Calculated properties

compound, system, functional, remark, result
two-step molybdenum thermal ALD on a Mo(321) substrate with a MoO₂(acac)2–H₂ pulse sequence, "doses: 10 Pa for 2 s then 100 Pa for 10 s, with 5 s purges, acac: acetylacetonate", a mean-field microkinetic model on RPBE//rev-vdW-DF2 (worse than guessing on published processes), "this model missed its lab check; every site acts as a step edge in the model; the precursor already loosens a ligand as it lands; the model has no sink for the precursor's carbon, so any that stays limits growth; saturation is unsure, as dense layers rebuild the surface; no growth of Mo, with solid Mo2C favoured; that may be false, as this functional puts deposition too far uphill", net Mo growth per cycle (100 °C) 0.00 atoms/nm²; net Mo growth per cycle (300 °C) 0.00 atoms/nm²; net Mo growth per cycle (400 °C) 0.00 atoms/nm²
"thermal ALD process for MoSi₂ with a MoCl₅ dose, then a SiH₃Cl dose, on Mo/Si-terminated tetragonal MoSi₂(110)", "doses: 10 Pa for 2 s then 100 Pa for 10 s, with 5 s purges", a mean-field microkinetic model on r2SCAN+rVV10//rev-vdW-DF2 (worse than guessing on published processes), "this model missed its lab check; some by-products' volatility is assumed; no growth of MoSi2; that may be false, as this functional puts deposition too far uphill; the amount may depend on the film's assumed reach", net Mo growth per cycle (400 °C) 0.0073 atoms/nm²; net Si growth per cycle (400 °C) 0.015 atoms/nm²
thermal ALD cycle MoI₄ → purge → SiCl₄ → purge → H₂ → purge for Mo₅Si₃ on the Si-terminated (110) surface of Mo₅Si₃, "doses: 10 Pa for 2 s then 100 Pa for 10 s then 100 Pa for 10 s, with 5 s purges", a mean-field microkinetic model on optB88-vdW//rev-vdW-DF2 (worse than guessing on published processes), "this model missed its lab check; growth from the precursor alone may be false; no growth of Mo5Si3; that may be false, as this functional puts deposition too far uphill", net Mo growth per cycle (100 °C) 0.00 atoms/nm²; net Si growth per cycle (100 °C) 0.00 atoms/nm²; net Mo growth per cycle (200 °C) 0.00 atoms/nm²; net Si growth per cycle (200 °C) 0.00 atoms/nm²; net Mo growth per cycle (300 °C) 0.00 atoms/nm²; net Si growth per cycle (300 °C) 0.00 atoms/nm²